Ga adsorbed on free-standing single-layer 2H-WS₂ / r²SCAN+rVV10 (remark: depends on the cell's size; not checked against measurements) / binding energy of the free neutral atom to the sheet (positive if bound): 1.05 eV